Q: What does HSE give for Rb4(O2)3 (P1)?
A: The calculated VBM–CBM gap is 0.00 eV.

Q: What does HSE give for CeZrF7 (P21)?
A: The calculated VBM–CBM gap is 4.44 eV.